Calculated properties

1. tetragonal silicon(IV) sulfide, uniaxial ε_[100] = -4.5%, ε⊥ = 0: GGA-PBEsol average nearest-neighbor distance 2.133 angstrom, shortest Si nearest-neighbour distance 2.130 angstrom, d_max from Si to its first coordination shell 2.139 angstrom
2. CdCl2 (R-3m), +4.5% shear strain between [0001] and [1-100]: PBE+D3(BJ) average nearest-neighbor distance 2.648 angstrom, shortest Cd nearest-neighbour distance 2.648 angstrom, d_max from Cd to its first coordination shell 2.658 angstrom
3. Pb2ZrSnO6 (Amm2), -3% biaxial strain in the (100) plane, other dimensions held: r²SCAN average nearest-neighbor distance 2.085 angstrom, shortest O nearest-neighbour distance 1.978 angstrom, d_max from O to its first coordination shell 2.091 angstrom
4. niobium diarsenide (C2/m), sheared by +1.5% between the [010] and [100] axes: LDA average nearest-neighbor distance 2.579 angstrom, shortest Nb nearest-neighbour distance 2.631 angstrom, d_max from Nb to its first coordination shell 3.347 angstrom
5. Li2CdPd (Fm-3m), constrained to the Li2CdPb lattice: GGA-PBEsol average nearest-neighbor distance 2.917 angstrom, average distance from the Pd site to its 8 nearest neighbors 2.917 angstrom
6. TaVO5 (Cmmm), on the lattice of TaNbO5: r²SCAN average nearest-neighbor distance 1.887 angstrom, average distance from the V site to its 5 nearest neighbors 1.887 angstrom
7. Pd2TeSeS2, ultrathin sheet, +2% in-plane biaxial strain: GGA-PBE average nearest-neighbor distance 2.363 angstrom, height difference Δz between the highest and lowest atoms 1.493 angstrom, shortest Se nearest-neighbour distance 2.309 angstrom, d_max from Se to its first coordination shell 2.486 angstrom
8. Mn6ZnGeC2 (P4/mmm), +4.5% shear strain between [100] and [001]: GGA-PBEsol average nearest-neighbor distance 2.028 angstrom, shortest Zn nearest-neighbour distance 2.656 angstrom, d_max from Zn to its first coordination shell 2.820 angstrom
9. cuprite red copper oxide, (110) plane strained biaxially by +2.4%, remaining dimensions unchanged: GGA-PBEsol average nearest-neighbor distance 1.862 angstrom, shortest O nearest-neighbour distance 1.860 angstrom, d_max from O to its first coordination shell 1.864 angstrom
10. Co3Ni2Si10 (C2/m), uniaxial ε_[100] = -3%, ε⊥ = 0: r²SCAN average nearest-neighbor distance 2.259 angstrom, shortest Co nearest-neighbour distance 2.249 angstrom, d_max from Co to its first coordination shell 2.305 angstrom
11. Fe2Co3Ni3 (P4mm), -2.25% uniaxial strain along [110], other dimensions held: GGA-PBEsol average nearest-neighbor distance 2.410 angstrom, shortest Fe nearest-neighbour distance 2.410 angstrom, d_max from Fe to its first coordination shell 2.467 angstrom
12. sodium indate (P4mm), constrained to the CuInO2 lattice: GGA-PBE average nearest-neighbor distance 2.140 angstrom